DFT results

crystal & space group & case & method & result \\
\hline
Cd5Rb2As4 & Cmcm & Ag substituting for Cd (AgCd) (site 3 of 3), substituted fraction x = 1/20 & DFT-r2SCAN & lattice constant a 12.48 Å; lattice constant b 7.612 Å; lattice constant c 12.56 Å; mean distance from the doped site to its 4 nearest neighbours 2.744 Å; change in volume per atom -0.670 % \\
AlCuPt2 & I4/mmm & Sn substituting for Al (SnAl), substituted fraction x = 1/8 & DFT-r2SCAN & lattice constant a 4.015 Å; lattice constant c 6.938 Å; mean distance from the doped site to its 12 nearest neighbours 2.764 Å; change in volume per atom 1.632 % \\
Hf2ZnC & P63/mmc & Si substituting for C, 1 in 8 & DFT-r2SCAN & lattice constant a 3.302 Å; lattice constant c 14.22 Å; mean distance from the doped site to its 6 nearest neighbours 2.460 Å; change in volume per atom 2.914 % \\
BaLaNO & Pmc21 & P substituting for N, 6.25% P & DFT-HSE06 & lattice constant a 4.253 Å; lattice constant b 7.370 Å; lattice constant c 6.147 Å; mean distance from the doped site to its 4 nearest neighbours 2.874 Å; change in volume per atom 1.529 % \\